DFT results

Q: What does HSE06 ΔSCF on r2SCAN+rVV10 geometries give for a C atom (bonded to H and 2 C; one of 5 alike) of intact adsorbed aniline on dehydrated a-SiO2 (strained, exposed Si sites, 1.4 free OH nm⁻²) (θ = 0.69 nm⁻²) (remark: not checked against measurements; one small patch, and a learned potential made the glass; the surface is metastable, as it has a lower form)?
A: The core-level C 1s binding-energy shift (relative to C bonded to H and 2 C in gaseous aniline, 1.39 and 1.40 Å from its heavy neighbours) is 0.81 eV.

Task: estimate the r2SCAN+rVV10 result for one Cu atom on an ideal, vacancy-free GaS ML membrane (freestanding) (at the top of the penetration barrier).
Answer: distance from the sheet's mid-plane 1.45 Å, Bader charge of Cu 0.13 e, Hirshfeld moment of Cu 0.17 μB, net spin moment 1 μB, shortest Cu-Ga distance 2.31 Å and shortest Cu-S distance 2.33 Å